HSE06 gives tetragonal Hf4AgGa [I422] a formation energy per atom of -0.13 eV/atom. r²SCAN+D3(BJ) predicts that hexagonal Ca2Cu2BiAs [P-6m2] has a formation energy per atom of -0.71 eV/atom. optB88-vdW gives rhombohedral ZnSb2Te [R3m] a formation energy per atom of -0.14 eV/atom. PBEsol predicts that tetragonal CaLu2SbN [P4/mmm] has a formation energy per atom of -1.05 eV/atom. r2SCAN gives SrIrZn2 [R3m] a formation energy per atom of -0.34 eV/atom. PET-MAD-S 1.6 (machine-learned potential) gives Hg2Zn3Se5 [R3m] a formation energy per atom of -0.60 eV/atom. PBEsol+SOC gives Ti2PtAgAl2 [P-6m2] (remark: doubtful: it includes the strain energy of another functional's geometry) a formation energy per atom of -0.55 eV/atom. PBEsol gives ScIrCu [Cmcm] a formation energy per atom of -0.51 eV/atom. r2SCAN predicts that tetragonal CdTl2SiSe4 [I-42m] has a formation energy per atom of -0.61 eV/atom. HSE06 gives tetragonal Zr2PtH2 [I4/mmm] a formation energy per atom of -0.78 eV/atom. LDA predicts that orthorhombic Sn3Si2C3 [Fmm2] (remark: doubtful: it includes the strain energy of another functional's geometry) has a formation energy per atom of 0.66 eV/atom. SOGGA11 gives tetragonal Sn2Pb4SiO8 [I-4m2] (remark: doubtful: it includes the strain energy of another functional's geometry) a formation energy per atom of -1.20 eV/atom. r2SCAN gives monoclinic Sr2Ag2HfSe5 [C2/m] a formation energy per atom of -1.43 eV/atom. r²SCAN+rVV10 gives hexagonal AuInSn [P63mc] a formation energy per atom of -0.14 eV/atom. PET-MAD-S 1.6 (machine-learned potential) gives tetragonal LaYAgMg [P4mm] (remark: doubtful: it relaxed to a cell whose proportions differ from the given one's by over 8%) a formation energy per atom of -0.21 eV/atom. PBEsol predicts that tetragonal Rb2InBr5 [P4/mmm] has a formation energy per atom of -1.44 eV/atom.